DFT results

MgHf₃Ti₂Ni₆ (space group Immm, no. 71) by r2SCAN meta-GGA -> mean nearest-neighbour (NN) distance of hafnium for a coordination number of 8 2.687 angstrom